First-principles data

Formula & Symmetry & System & Functional & Result \\
\hline
PbZnF6 & R-3 & - & r²SCAN & magnetic moment 0.0 μB per atom \\
Cs3O4Sb & Pnma & - & r²SCAN, of the electrons alone, at long wavelengths & n_max − n_min 0.006; refraction index 1.697 \\
WCoB & Pnma & compare: mixture & LDA against the same mixture & LDA decomposition energy (compound minus competing-phase mixture) -79 meV atom⁻¹ \\
Br5Ge6H & P3m1 & - & r²SCAN & electron effective mass 0.17 m_0 \\
AuK2Li7 & Amm2 & - & r²SCAN, from the optical spectrum & plasma frequency of the conduction electrons 3.59 eV \\
ScVC2 & P-6m2 & - & GGA-PBEsol & ρ(300 K) for 8 nm × 8 nm wire 22.4 uOhm cm \\
AuBi2Cs2Rh2 & I4/mmm & - & r²SCAN & ρ 8.03 g/cc; formation energy ΔEcp relative to the most competing phases 35 meV atom⁻¹; cohesive energy per atom 3.23 eV per atom; D(EF) 0.24 per eV per atom \\
Ca2Au2BiSb & P3m1 & - & r²SCAN & V/N 25 A^3/atom \\
HK3Te & Pm-3m & - & r²SCAN & electron effective mass 0.49 m_0 \\
SiYZr & P4/nmm & - & r²SCAN & largest local moment 0.08 μ_B; magnetisation μ0M 0.00 T; Fermi-level spin polarization magnitude 14 % \\
B7O12Y & P-3 & - & r²SCAN & ρ 2.59 g/cc; formation energy ΔEcp relative to the most competing phases 81 meV atom⁻¹; cohesive energy per atom 6.76 eV per atom \\
Al2FeRh & I4/mmm & - & r²SCAN & V/N 13 A^3/atom \\
Li3O6SbTi & C2 & - & HSE & calculated energy gap 4.7 eV \\
Mg2Pd2Sr & Pnma & - & r²SCAN & ρ 5.16 g/cc; formation energy ΔEcp relative to the most competing phases 57 meV atom⁻¹; cohesive energy per atom 3.23 eV per atom; D(EF) 0.37 per eV per atom \\
NaLi4LuSi2O8 & Pbcm & - & r²SCAN & calculated smallest direct band-gap energy Eg,dir 5.05 eV \\
RbAcSiSe4 & P21/m & - & r²SCAN+rVV10 & hole effective mass in the heaviest direction 39.28 m_0; energy separation to the next band at the valence band maximum 0.31 eV; smallest splitting between the lowest and next conduction bands near the conduction band minimum 0.28 eV; minimum splitting between the top two valence bands near the VBM 0.18 eV \\
Ge2LuRu2 & I4/mmm & - & r²SCAN & ρ 10.06 g/cc; formation energy ΔEcp relative to the most competing phases -34 meV atom⁻¹; cohesive energy per atom 5.57 eV per atom; D(EF) 0.43 per eV per atom \\
Li2Hg2GeSe5 & C2 & - & r²SCAN & ρ 5.68 g/cc; formation energy ΔEcp relative to the most competing phases 14 meV atom⁻¹; cohesive energy per atom 2.71 eV per atom \\
Ga2MgN4Si & Pmn21 & - & DD-r²SCANH with spin-orbit coupling & Eg^dir − Eg (DD-r2SCANH) 0.08 eV \\
AsCu2SiSr & I4mm & - & r²SCAN & magnetic moment 0.0 μB per atom \\
Y2NH2 & P-3m1 & - & GGA-PBE & V/N 13 A^3/atom \\
Al2Ga2La & I4/mmm & - & r²SCAN & V/N 20 A^3/atom \\
Ce2CoRh3 & R-3m & - & GGA-PBE & ρ 10.38 g/cc; formation energy ΔEcp relative to the most competing phases 6 meV atom⁻¹; cohesive energy per atom 5.75 eV per atom; D(EF) 1.66 per eV per atom \\
As2Ge3Te6 & R-3m & - & r²SCAN+rVV10 & enthalpy of formation 0.0 eV per atom \\